DFT results

formula  symmetry  method  remark  mh* (harmonic average over directions) [m0]
Sc4GeO8  C2/m, monoclinic  r²SCAN  doubtful  6.674